Relaxed structures from a DFT study of these cases:
- solid Cr(C6H6FN)(CO)3 (C6H6FN has SMILES Nc1ccc(F)cc1); molecular crystal
- gaseous Cr(C6H6FN)(CO)3 (C6H6FN has SMILES Nc1ccc(F)cc1)

They can include metastable forms, forms that only their symmetry keeps from distorting, and reference structures, such as a clean host or a free molecule. Many lattices were held, and may come from another functional.

The crystal (Cr(C6H6FN)(CO)3), relaxed in rev-vdW-DF2 with the lattice free:
{"group": "Pnma", "cell": {"a": 12.6, "b": 8.722, "c": 8.197}, "sites": [["C", "4c", 0.0382, 0.25, 0.5057], ["C", "4c", 0.137, 0.75, 0.264], ["C", "4c", 0.2221, 0.25, 0.0325], ["C", "8d", 0.0757, 0.6122, 0.7112], ["C", "8d", 0.1663, 0.6098, 0.3422], ["C", "8d", 0.2387, 0.6096, 0.4739], ["Cr", "4c", 0.1023, 0.75, 0.5519], ["F", "4c", 0.1477, 0.25, 0.1545], ["H", "8d", 0.0431, 0.6511, 0.0897], ["H", "8d", 0.1357, 0.501, 0.2967], ["H", "8d", 0.2362, 0.0014, 0.0283], ["N", "4c", 0.0793, 0.75, 0.1252], ["O", "4c", 0.1282, 0.25, 0.5431], ["O", "8d", 0.0578, 0.5288, 0.8216]]}

A free molecule (9 C, 1 Cr, 1 F, 6 H, 1 N and 3 O atoms), relaxed in rev-vdW-DF2:
21
pbc="F F F"
H -2.717 -1.379 1.029
H -1.549 -1.77 2.193
H -0.322 0.043 -2.802
H 2.651 -0.951 0.162
H -2.154 -0.627 -1.211
H 0.839 -1.628 1.774
O -0.345 3.253 -1.555
O 2.488 2.306 1.269
O -1.636 1.677 2.203
F 2.249 -0.203 -2.324
C -0.127 2.286 -0.932
C 1.602 1.708 0.792
C -0.896 1.355 1.353
N -1.777 -1.724 1.204
C -0.082 -0.36 -1.818
C 1.603 -0.923 -0.137
C -1.11 -0.741 -0.918
C 0.578 -1.306 0.765
C 1.263 -0.516 -1.439
C -0.786 -1.272 0.362
Cr 0.228 0.771 0.03

A free molecule (9 C, 1 Cr, 1 F, 6 H, 1 N and 3 O atoms), relaxed in rev-vdW-DF2:
21
pbc="F F F"
H 0.504 2.465 2.01
H 1.941 1.57 2.008
H -2.797 -0.396 0.153
H 0.867 -2.675 0.215
H -1.613 1.563 1.213
H 2.07 -0.736 1.271
O 1.088 -1.602 -3.11
O 2.06 2.117 -1.283
O -1.88 1.26 -2.759
F -1.706 -2.738 -0.309
C 0.671 -0.982 -2.209
C 1.253 1.281 -1.131
C -1.138 0.766 -2.002
N 0.928 1.544 2.079
C -1.748 -0.47 0.438
C 0.331 -1.763 0.477
C -1.074 0.631 1.038
C 1 -0.67 1.072
C -1.053 -1.667 0.218
C 0.288 0.521 1.415
Cr 0.007 -0.019 -0.803

A free molecule (9 C, 1 Cr, 1 F, 6 H, 1 N and 3 O atoms), relaxed in rev-vdW-DF2:
21
pbc="F F F"
H 1.672 -2.05 -1.835
H 2.808 -1.005 -1.142
H -2.539 0.065 -1.257
H 0.397 2.767 0.391
H -0.71 -1.552 -1.896
H 2.235 1.171 -0.238
O -2.424 -2.076 1.544
O -0.731 1.252 3.376
O 1.829 -1.837 1.92
F -2.141 2.425 -0.175
C -1.598 -1.308 1.235
C -0.56 0.72 2.347
C 0.974 -1.162 1.488
N 1.924 -1.086 -1.637
C -1.493 0.311 -1.076
C 0.176 1.845 -0.146
C -0.454 -0.596 -1.436
C 1.202 0.944 -0.502
C -1.16 1.535 -0.483
C 0.903 -0.263 -1.21
Cr -0.31 -0.101 0.732
